{"formula": "Ca2Cd3ZnO6", "sg": "C2", "xc": "PBEsol", "average nearest-neighbor distance at the 4-coordinate Ca site [Å]": 2.211}
{"formula": "Ca2Zn3Se3TeS", "sg": "Cm", "xc": "HSE06", "average nearest-neighbor distance at the 4-coordinate Ca site [Å]": 2.923}
{"formula": "Ca2Ge2PAs3", "sg": "C2", "xc": "PBEsol", "average nearest-neighbor distance at the 4-coordinate Ca site [Å]": 2.929}
{"formula": "CaBeSe2", "sg": "Cm", "xc": "r2SCAN", "average nearest-neighbor distance at the 4-coordinate Ca site [Å]": 2.900}
{"formula": "Ca3ZnO4", "sg": "Pm", "xc": "r2SCAN", "average nearest-neighbor distance at the 4-coordinate Ca site [Å]": 2.278}
{"formula": "Ca2ZnN2", "sg": "C2/m", "xc": "r2SCAN", "average nearest-neighbor distance at the 4-coordinate Ca site [Å]": 2.431}
{"formula": "Ca2La2CuAgP4", "sg": "Cm", "xc": "r2SCAN", "average nearest-neighbor distance at the 4-coordinate Ca site [Å]": 2.833}